Simulation summary

According to r²SCAN+rVV10, the band of the symmetric As-H stretch of AsH2 bonded to Ge (one mode per cell) at the reacting site after the step AsH3(g) + H* → AsH2* + H2(g) (at a surface Ge atom) on hydrogen-terminated Ge(111) surface (cell covering 1.2 square nanometres) (remark: the product may have lower forms) has a mean bond distance of the stretching bonds of 1.523 angstrom and a longitudinal Cartesian force constant between the bonded atoms of 16.6 eV/Å².
At the DFT (PBEsol) level, the band of the Ge-N stretch of NH2 bonded to Ge (mixed with the wag of NH2 bonded to Ge; the lower in wavenumber of 2 such; one mode per cell) at the reacting site after the step NH3(g) → NH2* + H* (at the two atoms of one dimer (bare Ge and bare Ge)) on otherwise H-covered Si(001)-2×1 (2.4 nm² cell) (remark: the product may have lower forms) shows a mean bond distance of the stretching bonds of 1.859 angstrom.
According to r²SCAN+rVV10, the band of the symmetric Si-Cl stretch of Cl bonded to Si (one mode per cell) at the reacting site after the step O-H* + Si2Cl6 → O-Si(SiCl3)Cl2* + HCl (SiCl3 = trichlorosilyl) on a-SiO₂ terminated by OH at an areal density of 4.1 nm⁻² (cell covering 1.5 square nanometres) (remark: one small patch, and a learned potential made the glass; the product may have lower forms) has a mean bond distance of the stretching bonds of 2.039 angstrom and a longitudinal Cartesian force constant between the bonded atoms of 15.4 eV/Å².
According to DFT (PBEsol), the band of the Sn-O stretch of OH bonded to Sn (mixed with the torsion of OH bonded to Sn; 6 modes per cell) on hydroxylated rutile SnO2(110), with 4.7 terminal OH and 4.7 bridging OH per nm² (cell covering 1.3 square nanometres) has a mean bond distance of the stretching bonds of 2.054 angstrom.
At the rev-vdW-DF2 level, the band of the C-C stretch of CH3 bonded to C (mixed with the rock of CH3 bonded to C; one mode per cell) at the reacting site after the step N-H* + Hf(NEtMe)4 → N-Hf(NEtMe)3* + HNEtMe on AlN(101̄0) with all Al on-top sites singly occupied by NH₂ and all N on-top sites by H (cell covering 0.9 square nanometres) (remark: the product may have lower forms) shows a mean bond distance of the stretching bonds of 1.534 angstrom.
According to r²SCAN+rVV10, the band of the O-H stretch of OH bonded to two Hf (the higher in wavenumber of 2 such; one mode per cell) at the reacting site after the step O-HfCl3* + H2O → O-HfCl2(OH)* + HCl (earlier: HfCl4 binds at O-H and loses Cl as HCl) on (1̄11) facet of monoclinic HfO₂ hydroxylated to 2.3 terminal and 2.3 bridging OH sites per nm² (cell covering 1.3 square nanometres) (remark: the product may have lower forms) has a mean bond distance of the stretching bonds of 0.963 angstrom and a longitudinal Cartesian force constant between the bonded atoms of 48.6 eV/Å².
At the r²SCAN+rVV10 level, the band of the Si-N stretch of NH2 bonded to Si (mixed with the motion of the slab's own bonds; wag of NH2 bonded to Si; 6 modes per cell) on amorphous Si₃N₄ with 4.3 NH₂/nm² and 4.3 NH/nm² (cell covering 1.2 square nanometres) (remark: one small patch, and a learned potential made the glass) shows a mean bond distance of the stretching bonds of 1.730 angstrom, a longitudinal Cartesian force constant between the bonded atoms of 20.0 eV/Å² and a participation of the named motion in the band of 53 %.
At the DFT (PBEsol) level, the band of the O-H stretch of OH bonded to Hf and Zr (one mode per cell) at the reacting site after the step O-H* + HfCl4 → O-HfCl3* + HCl on hydroxylated monoclinic ZrO2(-111), with 4.5 bridging OH per nm² (1.3 nm² cell) (remark: the product may have lower forms) shows a mean bond distance of the stretching bonds of 0.973 angstrom.
According to rev-vdW-DF2, the band of the symmetric N-H stretch of weakly hydrogen-bonded NH2 bonded to Ga (6 modes per cell) on GaN(0001), with NH2 on three in four of the top Ga atoms and NH3 on the rest (1.0 nm² cell) (remark: the slab has an unscreened polarization field) has a mean bond distance of the stretching bonds of 1.026 angstrom.
At the DFT (PBEsol) level, the band of the symmetric Si-Cl stretch of Cl bonded to Si (mixed with the Si-Si stretch of SiH bonded to two Cl and Si; one mode per cell) at the reacting site after the step SiH2Cl2(g) → SiHCl2* + H* (at the two atoms of one dimer (bare Si and bare Si)) on clean Si0.75Ge0.25(001)-2×1 (2.4 nm² cell) (remark: the product may have lower forms) shows a mean bond distance of the stretching bonds of 2.060 angstrom.
At the DFT (PBEsol) level, the band of the O-H stretch of hydrogen-bonded OH bonded to two Al (the higher in wavenumber of 2 such; 2 modes per cell) at the reacting site after the step O-H* + O-MoF5* → (O)2MoF4* + HF (earlier: MoF6 binds at O-H and loses F as HF) on hydroxylated α-Al2O3(0001), with 15.3 bridging OH per nm² (1.4 nm² cell) (remark: the product may have lower forms) shows a mean bond distance of the stretching bonds of 0.984 angstrom.
At the rev-vdW-DF2 level, the band of the Ga-O stretch of OH bonded to Ga (the higher in wavenumber of 2 such; one mode per cell) on amorphous InGaZnO4 with 6.9 OH per nm² (1.2 nm² cell) (remark: one small patch, and a learned potential made the glass) shows a mean bond distance of the stretching bonds of 1.807 angstrom.